Simulation summary

Sn on In's site with added H near the interface of amorphous HfO2 on amorphous In3GaZn2O8, 1.5 Å into the amorphous In3GaZn2O8 from interface 1; DFT-r2SCAN (remark: one site in one model; its depth differs with its charge; not checked against measurements); dissociation energy for release of a free H atom, defect charge q = +1 in both initial and final states: 2.32 eV
a regular C-C bond with added H near the interface of SiO2 on the polar faces of 4H-SiC (model 4), 1.1 Å into the 4H-SiC from interface 1, the Si face, (0001), of 4H-SiC against SiO2; HISS (remark: one site in one model; not checked against measurements); dissociation energy for release of a free H atom, defect charge q = 0 in both initial and final states: 1.58 eV; dissociation energy for release of a free H atom, defect charge q = -1 in both initial and final states: 3.58 eV; H binding energy relative to the gas-phase atom (positive when bound, EF midway between the VBM and CBM of 4H-SiC): 1.58 eV; binding energy relative to an isolated H atom with the Fermi level at the conduction band minimum of 4H-SiC (positive = bound): 2.58 eV
N on Si's site with added H near the interface of nitrided SiO2 on Si(001), 7.6 Å into the Si from interface 1; DFT-r2SCAN (remark: one site in one model; the passivant doesn't stay bonded at the defect; not checked against measurements); dissociation energy for release of a free H atom, defect charge q = 0 in both initial and final states: 2.95 eV; binding energy Eb with respect to a free H atom (EF at the Si VBM, Eb > 0 if bound): 2.86 eV; binding energy relative to an isolated H atom with the Fermi level at Si midgap (positive = bound): 2.95 eV; binding energy Eb with respect to a free H atom (EF at the Si CBM, Eb > 0 if bound): 2.87 eV
a Si vacancy with added H near the interface of HfO2 on Si(001), 3.1 Å into the Si from interface 1, the upper (001) face of Si against HfO2; DFT-HSE06 (remark: one site in one model; includes a wider rearrangement of the stack; not checked against measurements); dissociation energy for release of a free H atom, defect charge q = 0 in both initial and final states: 2.59 eV
nitrogen vacancy with an added hydrogen atom near the interface of SiO₂ deposited on GaN(11̄00), d_int = 0.5 Å (in GaN, from interface #1); HISS (remark: one site in one model; the passivant doesn't stay bonded at the defect; not checked against measurements); dissociation energy for release of a free H atom, defect charge q = -1 in both initial and final states: 2.20 eV
nitrogen vacancy with an added hydrogen atom near the interface of Al₂O₃ deposited on GaN(0001), 4.1 Å deep in GaN, interface 1, Ga-face (0001) GaN/Al₂O₃; DFT-r2SCAN (remark: one site in one model; not checked against measurements); dissociation energy for release of a free H atom, defect charge q = +1 in both initial and final states: 1.53 eV; dissociation energy for release of a free H atom, defect charge q = 0 in both initial and final states: 2.40 eV; BE w.r.t. free H atom (positive = bound, EF at GaN CB edge): 2.40 eV
N on O's site with added H near the interface of amorphous Al2O3 on amorphous In3GaZn2O8, 2.4 Å into the amorphous In3GaZn2O8 from interface 1; DFT-HSE06 (remark: one site in one model; includes a wider rearrangement of the stack; the passivant doesn't stay bonded at the defect; its depth differs with its charge; not checked against measurements); dissociation energy for release of a free H atom, defect charge q = +4 in both initial and final states: 2.87 eV
F on N's site with added H near the interface of Si3N4 on the polar faces of GaN, 6.1 Å deep in GaN, interface 1, Ga-face (0001) GaN/Si₃N₄; HISS (remark: one site in one model; not checked against measurements); dissociation energy for release of a free H atom, defect charge q = +2 in both initial and final states: 0.57 eV; dissociation energy for release of a free H atom, defect charge q = +1 in both initial and final states: 2.76 eV; binding energy of H in the p-type limit (EF at the GaN VBM, free-atom reference, positive if bound): 3.52 eV; E_bind(H) (isolated-atom reference, exothermic positive, EF at midgap of GaN): 1.49 eV; BE w.r.t. free H atom (positive = bound, EF at GaN CB edge): 1.48 eV
indium dangling bond with two P neighbours and one O neighbour plus an added H atom, near an Al₂O₃/InP(001) (In-terminated) interface, depth 0.3 Å in InP from interface 2, between its lower cation-terminated (001) face and Al₂O₃; HISS (remark: one site in one model; the defect moves or rebonds away from this site; a lower structure may be missing; a form with H as a separate proton is probably lower; not checked against measurements); binding energy of H in the p-type limit (EF at the InP VBM, free-atom reference, positive if bound): 0.87 eV
O dangling bond (back-bonded to two Al atoms) with added H near the amorphous Al₂O₃/monolayer MoS₂ interface, at a depth of 1.2 Å in amorphous Al₂O₃ from interface 1; HISS (remark: one site in one model; includes a wider rearrangement of the stack; a lower structure may be missing; not checked against measurements); dissociation energy for release of a free H atom, defect charge q = 0 in both initial and final states: 5.64 eV
a Si vacancy with added H near the interface of Si3N4 on Si(001), 1.2 Å into the Si from interface 1; DFT-HSE06 (remark: one site in one model; includes a wider rearrangement of the stack; the carrier is trapped on other atoms nearby; not checked against measurements); dissociation energy for release of a free H atom, defect charge q = -1 in both initial and final states: 4.02 eV; dissociation energy for release of a free H atom, defect charge q = -2 in both initial and final states: 1.16 eV; binding energy relative to an isolated H atom with the Fermi level at Si midgap (positive = bound): 4.02 eV; binding energy Eb with respect to a free H atom (EF at the Si CBM, Eb > 0 if bound): 3.91 eV
an O vacancy with added H near the interface of amorphous Al2O3 on amorphous SiO2, 1.7 Å into the amorphous SiO2 from interface 1; DFT-r2SCAN (remark: one site in one model; the passivant doesn't stay bonded at the defect; not checked against measurements); Eb(H) at EF = EV of a-Al₂O₃ (vs. free H atom, Eb > 0 means bound): 3.90 eV
S on As's site with added H near the interface of Al2O3 on As-terminated In0.5Ga0.5As(001), at a depth of 4.0 Å in In₀.₅Ga₀.₅As, measured from interface 1 between its upper As-terminated (001) face and Al₂O₃; HISS (remark: one site in one model; not checked against measurements); dissociation energy for release of a free H atom, defect charge q = +1 in both initial and final states: 1.13 eV; dissociation energy for release of a free H atom, defect charge q = 0 in both initial and final states: 2.55 eV; E_bind(H) (isolated-atom reference, exothermic positive, EF at midgap of In₀.₅Ga₀.₅As): 1.87 eV; BE w.r.t. free H atom (positive = bound, EF at In₀.₅Ga₀.₅As CB edge): 2.29 eV